NbVGe2Sb2 in P4mm was studied in PBEsol+DMFT, where its maximum long-time d-shell magnetic moment in the paramagnetic phase equals 0.174 μ_B, its max. instantaneous d moment equals 1.870 μ_B and its quasiparticle mass enhancement equals 1.194.
VMo₃Te₈ in P-6m2, hexagonal was studied in PBEsol+DMFT, where its maximum long-time d-shell magnetic moment in the paramagnetic phase equals 0.758 μ_B and its max. instantaneous d moment equals 2.003 μ_B.
AlNb₂C MAX phase was studied in PBEsol+DMFT, where its maximum long-time d-shell magnetic moment in the paramagnetic phase equals 0.063 μ_B and its max. instantaneous d moment equals 1.695 μ_B.
MoMgF₅ in C2/c, monoclinic was studied in PBEsol+DMFT (remark: not the ground state), where its maximum long-time d-shell magnetic moment in the paramagnetic phase equals 2.871 μ_B and its max. instantaneous d moment equals 2.966 μ_B.
a (100)-oriented Ga₂ZnMn₅ surface in I4/mmm, tetragonal (5.6 Å film) was studied in PBEsol+DMFT, where its maximum long-time d-shell magnetic moment in the paramagnetic phase equals 3.298 μ_B and its max. instantaneous d moment equals 3.494 μ_B.
Within PBEsol+DMFT, Sn substituting for Al in Ta4NiAl in P4/mcc (1 in 4) is found to have a maximum long-time d-shell magnetic moment in the paramagnetic phase of 0.063 μ_B and a max. instantaneous d moment of 1.089 μ_B.
Within PBEsol+DMFT, Co substituting for Mn (6-fold site) in Mn5NiS8 in I-4m2 (1 in 10) is found to have a maximum long-time d-shell magnetic moment in the paramagnetic phase of 3.680 μ_B and a max. instantaneous d moment of 3.839 μ_B.
Within PBEsol+DMFT, a (100)-oriented GaNiFe₂ surface in I4/mmm, tetragonal (5.2 Å film) is found to have a maximum long-time d-shell magnetic moment in the paramagnetic phase of 2.417 μ_B and a max. instantaneous d moment of 2.651 μ_B.
Within PBEsol+DMFT, the neutral Ga vacancy in GaNiLa₂O₆ in C2/m, monoclinic (40-atom cell) is found to have a maximum long-time d-shell magnetic moment in the paramagnetic phase of 0.355 μ_B and a max. instantaneous d moment of 1.212 μ_B.
a (110)-oriented AlZnCoRh surface in F-43m, cubic (6.2 Å film) was studied in PBEsol+DMFT, where its maximum long-time d-shell magnetic moment in the paramagnetic phase equals 0.958 μ_B, its max. instantaneous d moment equals 1.555 μ_B and its quasiparticle mass enhancement equals 2.695.
Within PBEsol+DMFT, the (001) surface of CoPt4Cu5 in P-1 (11.3 Å film) is found to have a maximum long-time d-shell magnetic moment in the paramagnetic phase of 1.756 μ_B and a max. instantaneous d moment of 1.950 μ_B.
a (001)-oriented Ni₂Nb surface in I4/mmm, tetragonal (7.8 Å film) was studied in PBEsol+DMFT, where its maximum long-time d-shell magnetic moment in the paramagnetic phase equals 0.139 μ_B, its max. instantaneous d moment equals 1.771 μ_B and its quasiparticle mass enhancement equals 1.318.